Calculated properties

## elementary step BH₂I* + * → BH₂* + I* on Mo(111)
r2SCAN+rVV10//rev-vdW-DF2 results
remark: the same calculation in rev-vdW-DF2 missed its lab check; no saddle was found on the path
energy barrier of the proposed pathway from the adsorbed reactant: 0.04 eV

## baddeleyite-type HfO₂, Sr incorporated on the Hf sublattice paired with the O vacancy, global-minimum configuration found for each charge state
DFT (r2SCAN) results
remark: not checked against measurements
charge-state transition level (0/-) referenced to the VBM: 3.55 eV
pressure coefficient of the energy separation from the VBM up to the (0/-1) level: 2 meV/GPa
d(E_C − E_T)/dp, 0/-1 level: 3 meV/GPa

## the aqueous cleavage of the Zn-O bond of Zn(OH)(H2O)2-OZn(OH)(H2O)2 (a cluster model of an oxide of In, Ga, Zn or Sn, such as IGZO or ITO) by HO2⁻ (keeping its O-O bond), 3 further explicit waters, etchant at 1 mol/L, a path on which the metal first binds the new group
ωB97M-V/SMD//B3LYP-D4 results
remark: this method missed its lab check; the change with temperature is unreliable; the metal has fewer neighbors than in many solids, so may react far more easily than its film; the metal may hold too few waters; ωB97M-V's barriers on metals are below measured ones; forms with a further bridge, which can be much lower, were left out
overall free-energy barrier ΔG‡ (80 °C, largest climb from the reactants or any earlier minimum): 28.3 kJ mol⁻¹
log10 k (Eyring, per bond, k in s⁻¹, 80 °C, 1 M etchant): 8.7

## In-Ga-O in the amorphous phase (In:Ga at. ratio 3:1), In atom (bonded to 5 O; to 6 O without the defect; 3.61 Å from the defect) at an O vacancy (charge +2; the missing O was bonded to 2 In and 2 Ga; nearest metals Ga at 2.2 Å, Ga at 2.3 Å, In at 2.3 Å, In at 2.4 Å and Ga at 3.6 Å)
LAK on r2SCAN geometries results
remark: such values missed their lab check, which had only other elements; a learned potential made the glass
quadrupole coupling constant C_Q of ¹¹⁵In: 292 MHz

## Hf (#194), interstitial B, most favorable B site, 6-fold coordinated by Hf, μ_B = μ(α-rhombohedral B)
RPBE on rescaled r2SCAN geometries results
remark: the same calculation in r2SCAN missed its lab check on heats of solution
dissolution energy neglecting zero-point vibrations: -0.58 eV

## cubic diamond (C), substitutional Cl dopant, net magnetization 1 μB (q = +2), 2 μB (q = +1)
DFT (r2SCAN) results
remark: the spin is unsure; such energies were too low in their lab check
vertical transition energy for radiative electron capture, initial charge state +2: 3.13 eV
Franck-Condon photoionization energy for electron release from charge +1: 4.13 eV
vertical emission energy for radiative hole capture at charge state +1: 0.23 eV
optical ionization energy (vertical) for hole detrapping from charge +2: 1.22 eV

## Ta₃N₅ in non-crystalline form, reaction Ta-N + CH3OH → Ta-OCH3 + H-N of one molecule with one Ta-N bond, mean value for 3 representative bonds
PBE0-D3(BJ) on r2SCAN+rVV10 geometries results
remark: the same calculation in r2SCAN+rVV10 missed its lab check on reaction energies; a learned potential made the glass; the search is unsure in glasses with a metal; many such bonds gave no path; at some sites the attacked bond doesn't fully break
net reaction energy E_rxn (reference: molecule in vacuum and empty glass matrix, negative values favorable): 2.19 eV

## clean Ta(110), Si atom (in C3H9Si; bonded to 3 C, and to 3 Ta of the surface) of reacted SiHMe3 (split into C3H9Si (on Ta) and H (on Ta)), θ = 0.81 nm⁻²
RPBE ΔSCF on r2SCAN+rVV10 geometries results
remark: not checked against measurements; other products may be lower
core-level Si 2p3/2 binding-energy shift (relative to Si bonded to H and 3 C in gaseous SiHMe3, after adding the adsorbate-free surface's work function): -1.41 eV

## Ta4N3 (I4/mmm), interstitial F, under 1 bar each of HF and H2, if no compound forms
r2SCAN+rVV10 on rescaled r2SCAN geometries results
remark: not checked against measurements
log10 of the fluorine solubility (atoms per host atom) at 100 °C: -41.3
log10 of the fluorine solubility (atoms per host atom) at 400 °C: -24.9
log10 of the fluorine solubility (atoms per host atom) at 800 °C: -17.2

## (101) surface of α-cristobalite SiO₂ with 4.9 Q³ silanols/nm², band of the bend of OH bonded to Si (mixed with the Si-O stretch of O bonded to Hf and Si; the higher in wavenumber of 2 such; one mode per cell) at the reacting site before the step O-Hf(C5H5)(OH)2* + H2O → O-Hf(OH)3* + CpH (earlier: HfCp(NMe2)3 binds at O-H and loses NMe2 as HNMe2, then H2O replaces the grafted group's NMe2 with OH, releasing HNMe2 (twice)), simulation cell of 1.6 nm²
r2SCAN+rVV10 results
remark: such values missed their lab check in r2SCAN+rVV10
harm. freq.: 1077 cm-1

## bare MgO(100), C atom (in a molecule with no bond to the surface; bonded to 3 H and N; one of 6 alike) of intact adsorbed HfCp(NMe2)3, coverage 0.71 per nm²
r2SCAN ΔSCF on r2SCAN+rVV10 geometries results
remark: its lab check passed, but had no case like this
binding energy E_b of the carbon 1s level with respect to the vacuum level of the surface without adsorbates (calibrated to one measured line): 290.46 eV

## gas-phase reaction of the precursor Rh(C₂H₄)(acac) with the co-reactant GeH₄, giving RhH(C₂H₄)(GeH₃)(acac) by oxidative addition, acac: acetylacetonate
ωB97X-D3(BJ) results
remark: the bond is only partly broken in the product
charge on the rhodium centre in the product by Hirshfeld partitioning: 0.29 e

## polar o-HfO₂ with 12.5% of the cations replaced by Sc and 3.12% of the O sites left vacant as compensation, Hf₂₈Sc₄O₆₂ SQS (one configuration), (111) film strained biaxially by +2%, collective polarization reversal, anions crossing the cation planes, Pbcm-mediated
HSE06 on r2SCAN+rVV10 geometries results
calculated E_g (at the transition state): 5.15 eV

## AlH2I adsorbed on Al/Cu-terminated θ-CuAl2(101)
RPBE//rev-vdW-DF2 results
remark: the same calculation in rev-vdW-DF2 missed its lab check on binding energies
harmonic free energy of adsorption at 10 Pa and 200 °C: 0.24 eV
harmonic free energy of adsorption at 10 Pa and 300 °C: 0.51 eV
harmonic free energy of adsorption at 10 Pa and 400 °C: 0.77 eV

## 4H-SiC (P63mc), Cd on Si's site, 4H polytype, charge 0, spin 1, on the hexagonal site of Si, about Cs symmetry, nucleus: C with 3 Si at 1.84 to 1.86 Å and 1 Cd at 2.20 Å, with the most spin, mean of 3 alike
hybrid DFT (HSE06) results
smallest-magnitude principal value of the ¹³C hyperfine tensor: -0.38 MHz
principal ¹³C hyperfine coupling constant of intermediate magnitude: -2.53 MHz
¹³C hyperfine principal value A_zz (largest in magnitude): 55.7 MHz
core spin-polarisation contribution to the ¹³C Fermi contact term: -23.2 MHz

## interstitial Y in organosilicate glass (SiCOH) with CH₂ making up a quarter of the inter-silicon bridges, in charge state +1, E_F = (E_VBM + E_CBM)/2, averaged over the most favourable site per cell
HSE06 on r2SCAN geometries results
remark: not checked against measurements; the glass is a bond-switching model
dissolution energy with respect to a free Y atom: -4.47 eV